First-principles data

Crystal & Symmetry & Theory & Fermi speed [10⁵ m/s] \\
\hline
Y2ThRu6 & R-3m & DFT (r2SCAN) & 2.35 \\